Calculated properties

* LaCsTe2(10-14) surface (space group R-3m): r2SCAN+rVV10 ionization potential (IP) 4.59 eV
* ordered Zr0.5Ti0.5O2 (space group P2/c): r2SCAN with the gap of HSE06, with independent particles imaginary part of the film's refractive index at 193 nm 1.13, 193 nm refractive index (RI) of the film 2.78
* MnZnS2 (space group Pmc2_1): HSE06 highest magnetic moment on any atom 4.29 μB, magnetisation μ_0M 0.00 T, magnetic energy difference ΔE = E_other − E_FM (lowest-energy other order) -66 meV per magnetic atom
* La3YSn4O14 (space group R-3m), temperature: 300: r2SCAN highest principal lattice thermal conductivity (LTC) at 300 K from an r2SCAN phonon BTE calculation 1.96 W m⁻¹ K⁻¹, r2SCAN-BTE orientationally averaged lattice thermal conductivity at 300 K in the isotopically pure limit 1.95 W m⁻¹ K⁻¹, 4ph scattering rate Γ_4ph normalised by the total rate for heat-carrying modes at 300 K (BTE with r2SCAN force constants) 22.0 %, cutoff MFP giving half of the total lattice thermal conductivity at 300 K by the BTE with the r2SCAN meta-GGA 5.9 nm, lattice contribution to the thermal conductivity along a at 300 K (Boltzmann transport, r2SCAN functional) 1.96 W m⁻¹ K⁻¹, phonon thermal conductivity along b at 300 K from r²SCAN Boltzmann transport calculations 1.96 W m⁻¹ K⁻¹
* Ni4MgTh (space group F-43m): r2SCAN width of the photon-energy interval showing hyperbolic behaviour 0.00 eV, chroma C* 8, lightness index L* 78, a* value -2, CIE 1976 colour parameter b* 7, smallest principal plasma frequency ħω_p 1.97 eV
* Cs2TeSeS (space group Cc): r2SCAN+rVV10 calculated smallest direct gap 1.30 eV
* Ni6CaNaK4O12 (space group P1), temperature: 300: Boltzmann equation in PET-OMat, on a structure that the potential relaxed and DFT didn't mean frequency-normalised phonon linewidth at 300 K from MLIP-based Boltzmann transport 2.90 %, MLIP-BTE fraction of phonon thermal conductivity arising from intermode tunneling at 300 K 27.00 %, fractional four-phonon scattering rate Γ_4/Γ_tot of heat-carrying phonons at 300 K from the Boltzmann transport equation (BTE) using an ML interatomic potential 13.0 %, κ-weighted median phonon MFP (MLIP, BTE, 300 K) 10.1 nm
* Rb4Cs14O7(12-33) surface (space group P-3): r2SCAN surface energy σ 0.10 J m-2
* hexagonal YSi2(11-22) surface: r2SCAN work function 3.85 eV; vs expt.: YSi2 (phase not stated): work function 3 eV
* HgMg4CaSi(111) surface (space group P4/mmm): r2SCAN (remark: perhaps lowered by a distortion) surface energy σ 0.56 J m-2
* W3ZrO8 (space group P3m1): r2SCAN+U rigidity modulus 111 GPa, Young's modulus 284 GPa
* Cu3YCa2O6 (space group C2/m): r2SCAN, for the best-conducting or the mean polarisation interband onset energy (interband ε₂ = 1, best-conducting or average polarisation) 2.18 eV, lowest plasmon energy (best-conducting or mean polarization) 1.98 eV
* HgZnO2 (space group I-4m2), (110) surface: r2SCAN+rVV10 (remark: may be polar) surface energy σ 1.29 J m-2
* Ni3Hg2TeO8 (space group P2/c): r2SCAN+U E_form -1.01 eV per atom
* ZrSnS (space group P4/nmm), (100) surface: r2SCAN+rVV10 work function 4.61 eV
* BiAl2InSb2 (space group P3m1): r2SCAN+rVV10 atomic volume 31.8 Å3/atom
* BiAgTeSe (space group R3m): HSE06+D3 E_form -0.26 eV per atom
* CuCaLiSiS4 (space group P2_1/c): a symmetry test for piezoelectricity maximum thickness-mode coupling k_t² for longitudinal bulk acoustic waves 0.0 %, d_33,max 0.0 pC/N, abs(d_33) 0.0 pC/N, highest longitudinal piezoelectric stress constant 0.00 C/m², highest e31,f of a substrate-clamped film 0.00 C/m², highest longitudinal piezoelectric g constant 0.0 mV m/N
* HgMgNa3SbO6 (space group C2): HSE06 calculated energy gap 2.89 eV
* rutile PtO2(221) surface: r2SCAN surface energy σ 1.72 J m-2
* Ca2GeS4 (space group Pnma): r2SCAN+rVV10 E_form -1.61 eV per atom
* Hf3HgNd3SbO14 (space group P3_121): r2SCAN (remark: 4f levels left out) calculated energy gap 3.20 eV
* AgLiSb (space group F-43m): r2SCAN atomic volume 21.6 Å3/atom
* Ga2Ca2NaN2H (space group I4/mmm): r2SCAN incompressibility 66 GPa